Computed values

Q: What does TPSS give for a neutral Li interstitial in LiRh (P-6m2) (36-atom cell, Li-rich) (remark: doubtful: it includes the strain energy of another functional's geometry)?
A: The defect formation energy is 1.27 eV.

Q: What does PBEsol give for neutral V(Cd) in NaCdSb (#62) (24-atom cell, from the pure elements)?
A: The defect formation energy is 1.09 eV.

Task: estimate the PET-OMAD-S (machine-learned potential) result for neutral V(C) in orthorhombic ditungsten carbide (24-atom cell, W-rich).
Answer: defect formation energy 0.59 eV

Q: What does PBEsol give for neutral V(O) (next to 1 Ga and 3 Sc) in MgScGaO4 (#160) (28-atom cell, from the pure elements)?
A: The defect formation energy is 4.90 eV.

Task: estimate the PBEsol result for neutral V(Mo) in Mg2TaMoO6 (#146) (40-atom cell, from the pure elements) (remark: not the ground state).
Answer: defect formation energy 0.08 eV

Task: estimate the r2SCAN result for neutral Si(Ge) in Si2GeO6 (#5) (36-atom cell, from the pure elements) (remark: doubtful: it includes the strain energy of another functional's geometry).
Answer: defect formation energy -3.95 eV

Task: estimate the PBEsol result for neutral V(Al) (site 2 of 2) in ordered Ga0.6Al0.4P (#8) (30-atom cell, from the pure elements).
Answer: defect formation energy 4.80 eV

Task: estimate the LDA result for a neutral O interstitial in Li2TaNbO6 (R3) (40-atom cell, from the pure elements) (remark: doubtful: it includes the strain energy of another functional's geometry).
Answer: defect formation energy 1.05 eV

Q: What does PBE give for neutral Sn(Ge) in ordered Sn0.5Ge0.25Si0.25 (#160) (28-atom cell, from the pure elements)?
A: The defect formation energy is 0.16 eV.

Task: estimate the SevenNet-l3i5 (machine-learned potential) result for neutral As(i) in GaIn3PAs3 (#38) (32-atom cell, from the pure elements).
Answer: defect formation energy 1.99 eV

Task: estimate the revTPSS result for a neutral W vacancy (next to 6 S) in W2S3Se (R3m) (24-atom cell, from the pure elements) (remark: doubtful: it includes the strain energy of another functional's geometry).
Answer: defect formation energy 6.37 eV

Task: estimate the PBE result for neutral B(i) in hcp ruthenium (#194) (36-atom cell, from the pure elements).
Answer: defect formation energy 1.10 eV

Q: What does PBE+D3 give for neutral Ga(i) in InGaAl2N4 (#25) (32-atom cell, from the pure elements) (remark: doubtful: it includes the strain energy of another functional's geometry)?
A: The defect formation energy is 7.39 eV.

Task: estimate the LDA result for neutral V(S) (next to 3 Mo) in ordered Mo0.5W0.5S2 (#187) (under +1.6% of biaxial strain in the (0001) plane, 24-atom cell, from the pure elements) (remark: doubtful: it includes the strain energy of another functional's geometry).
Answer: defect formation energy 3.87 eV

Task: estimate the PBE result for a neutral Ni vacancy (site 2 of 2) in Cs2Ni3Se4 (Fmmm) (36-atom cell, from the pure elements).
Answer: defect formation energy 1.44 eV

Task: estimate the MACE-MPA-0 (machine-learned potential) result for neutral V(Ga) in A15 Nb3Ga (32-atom cell, Nb-rich).
Answer: defect formation energy 2.55 eV

Task: estimate the r2SCAN result for neutral O(i) in ordered Hf0.5Ti0.5Se2 (#164) (24-atom cell, from the pure elements) (remark: doubtful: it includes the strain energy of another functional's geometry).
Answer: defect formation energy -0.78 eV

Task: estimate the SevenNet-0 (machine-learned potential) result for a neutral Ge vacancy in SiGeO4 (Cmmm) (24-atom cell, from the pure elements).
Answer: defect formation energy 10.92 eV

Q: What does r2SCAN give for a neutral Li interstitial in ZnO (P42/mnm) (under +3% of biaxial strain in the (001) plane, 32-atom cell, O-rich)?
A: The defect formation energy is -0.52 eV.

Task: estimate the PBEsol result for neutral Sn(Mg) in MgZnSn2O6 (#146) (40-atom cell, from the pure elements).
Answer: defect formation energy 4.76 eV

Task: estimate the PBEsol result for neutral Ti(Cu) in Ti2AlCu (#123) (32-atom cell, from the pure elements).
Answer: defect formation energy 0.93 eV

Task: estimate the PBEsol result for neutral B(i) in GaBP2 (#156) (36-atom cell, from the pure elements).
Answer: defect formation energy 2.79 eV

Task: estimate the PBEsol result for neutral V(N) in delta-tungsten mononitride (36-atom cell, W-rich).
Answer: defect formation energy -0.57 eV

Task: estimate the r2SCAN result for a neutral Hf interstitial in rock-salt HfC (Fm-3m) (32-atom cell, Hf-rich).
Answer: defect formation energy 10.49 eV